[hybrid DFT (HSE06)] monoclinic Sr₂SbAs₅ (Cm) (remark: doubtful: it includes the strain energy of another functional's geometry): energy of mixing from SrSb3 and SrAs3 in the C2/m structure = 7.355 meV/atom